| Formula | Method | Work per unit area to separate the interface into two free surfaces [J/m^2] | Shortest nearest-neighbour distance across the interface [angstrom] | Dipole-induced potential shift at the interface [eV] |
|---|---|---|---|---|
| rhombohedral TlBiS2 (10-14) on cubic SrS (100) | r2SCAN+rVV10 | 0.895 | 2.94 | 0.895 |
| rhombohedral NaYS2 (0001) on cubic CeO2 (111) | r2SCAN+rVV10 | 0.539 | 2.61 | -1.69 |